Simulation summary

Task: estimate the DFT-LDA result for NbRh (101) (P4/mmm) (slab thickness = 4.6 Å) (remark: doubtful: the cells may differ in a second way, such as a distortion that only some of them made, so their differences needn't come from the stated change).
Answer: work function 4.92 eV